A-lanthanum oxide, In atom occupying a La lattice site / r2SCAN with HSE06 band edges (remark: r2SCAN misplaces the host's 4f levels; the host's gap may be too narrow) / (0/-2) CTL above the VBM 3.56 eV / (0/-2) CTL below the CBM 1.72 eV